Computed values

Rb$_3$BiV$_2$O$_8$ (space group No. 164)
functional: DFT-r2SCAN
in-plane (ab) electron effective mass: 3.1 m0
electron effective mass along c: 11 m0

SrBON (space group P21/c)
functional: DFT-r2SCAN
G-modulus: 39.9 GPa
elastic modulus: 103 GPa
lateral contraction ratio ν: 0.30
mass density: 4.17 g/cc
bulk modulus: 77.1 GPa
universal anisotropic index: 1.0

RbMoBr$_3$Cl$_3$ (space group No. 8)
functional: r²SCAN+U+rVV10
V$_{zz}$ at the Rb nucleus: -0.95 ×10²¹ V/m²
asymmetry parameter η of the Rb EFG tensor: 0.42
magnitude of the Rb quadrupole coupling constant: 3.06 MHz
highest nuclear quadrupole resonance frequency of rubidium: 1.58 MHz
V$_{zz}$ at the Mo nucleus: 10.3 ×10²¹ V/m²
asymmetry parameter η of the Mo EFG tensor: 0.01

BaMgSiS$_4$ (space group No. 11)
functional: r²SCAN shifted to the HSE06 gap
index of refraction for b-polarized light (589 nm): 2.23
n(589 nm) at 8° from the a axis: 2.24
index of refraction at 589 nm almost perpendicular to the ab-plane: 2.29

ordered BaSe$_{0.5}$S$_{0.5}$ (space group No. 160)
functional: DFT-HSE06
computed VBM–CBM gap: 2.99 eV

TiWO$_4$ (space group No. 65)
functional: DFT-HSE06
computed lowest direct bandgap: 0.54 eV

C$_2$H$_3$N$_5$O$_2$ (space group No. 14)
functional: r²SCAN+rVV10
valence-band separation E$_{v1}$ − E$_{v2}$: 0.00 eV

AuI (space group No. 67)
functional: r²SCAN+rVV10
nearest-neighbour Au–I distance: 2.63 Å

Y$_3$Mg$_3$PtCuGa (space group No. 174)
functional: DFT-r2SCAN
Bader volume averaged over Y sites: 17.4 Å3
Bader volume averaged over Mg sites: 8.4 Å3
Bader volume averaged over Pt sites: 39.8 Å3
Bader volume averaged over Cu sites: 40.3 Å3
Bader volume averaged over Ga sites: 38.3 Å3

K2PbF4 (space group Pbam)
functional: DFT-r2SCAN
electron occupation of the 2p subshell per fluorine atom: 5.7
DOS-weighted average of E − E$_{VBM}$ over occupied F 2p states: -2.48 eV

TiMoCo6 (space group Pmm2)
functional: DFT-r2SCAN
maximum spin moment within an atomic sphere: 1.72 μ_B

FeCo$_3$N (space group No. 221)
functional: DFT-HSE06
computed VBM–CBM gap: 0.00 eV